Calculated properties

When Bi2O2Te [No. 139] is calculated with r2SCAN+rVV10, the ΔH_f is -1.02 eV per atom. When Sn2Hf5S12 [No. 12] (no spin) is calculated with PBE, the ΔH_f is -1.33 eV per atom. When RbB2F7 [C2] is calculated with r2SCAN0, the ΔH_f is -3.23 eV per atom. We ran r2SCAN+U on Sr4Co3O9 [Cm] and found that its ΔH_f is -2.17 eV per atom. When TiK2TeS2 [No. 63] is calculated with HSEsol, the ΔH_f is -1.39 eV per atom. We ran r2SCAN on Ti3La2Si2O13 [No. 1] and found that its ΔH_f is -3.34 eV per atom. When CuLiTe2 [No. 36] (no spin) is calculated with r2SCAN+rVV10, the ΔH_f is -0.40 eV per atom. When CoCeGe [No. 129] is calculated with r2SCAN, the ΔH_f is -0.58 eV per atom. We ran r2SCAN+rVV10 on TlNaTe2 [No. 122] and found that its ΔH_f is -0.47 eV per atom. We ran PBE on NdLiSb2 [No. 129] and found that its ΔH_f is -0.86 eV per atom. We ran r2SCAN+rVV10 on sulvanite-type TaCu3S4 [No. 215] and found that its ΔH_f is -0.69 eV per atom. We ran PBE on LuMoCS [Pmmn] and found that its ΔH_f is -0.82 eV per atom.